{"compound": "hexagonal Hf4C2AsSe", "space_group": "P-6m2", "method": "DFT-LDA", "density of electronic states g(E) within roughly 0.2 eV on either side of the Fermi level [states/eV per atom]": 0.332}
{"compound": "BaAg2MnS4", "space_group": "I222", "method": "r2SCAN meta-GGA", "density of electronic states g(E) within roughly 0.2 eV on either side of the Fermi level [states/eV per atom]": 0.352, "spin polarization around the Fermi energy [%]": 77.90, "maximum site-projected spin moment [Bohr magnetons]": 3.267}
{"compound": "monoclinic NaAuTe2", "space_group": "C2/m", "system": "+2% biaxial strain parallel to (001)", "method": "HSE06 hybrid DFT", "density of electronic states g(E) within roughly 0.2 eV on either side of the Fermi level [states/eV per atom]": 0.144}
{"compound": "Ag5Au2", "space_group": "I4/mmm", "system": "-2% biaxial strain in the (100) plane", "method": "r2SCAN meta-GGA", "remark": "doubtful: the k-mesh, or the interpolation on it, may be too coarse", "density of electronic states g(E) within roughly 0.2 eV on either side of the Fermi level [states/eV per atom]": 0.243}
{"compound": "tetragonal MgGeSi2N4", "space_group": "I-4", "method": "DFT (PBEsol)", "density of electronic states g(E) within roughly 0.2 eV on either side of the Fermi level [states/eV per atom]": 0.083}
{"compound": "Hf5TaNbC3", "space_group": "P3m1", "method": "vdW-DF3-opt1", "density of electronic states g(E) within roughly 0.2 eV on either side of the Fermi level [states/eV per atom]": 0.595}
{"compound": "Zr2Nb2C3", "space_group": "C2/m", "method": "r2SCAN+rVV10", "density of electronic states g(E) within roughly 0.2 eV on either side of the Fermi level [states/eV per atom]": 0.297}
{"compound": "hexagonal Sn4AlC2Se", "space_group": "P-6m2", "method": "DFT (PBEsol)", "density of electronic states g(E) within roughly 0.2 eV on either side of the Fermi level [states/eV per atom]": 0.310}